Simulation summary

* B4HfSc (10-14) [P6/mmm]: r²SCAN vacuum work function 4.0 eV
* CN2V4 [Cmmm]: r²SCAN volume 10 A^3/atom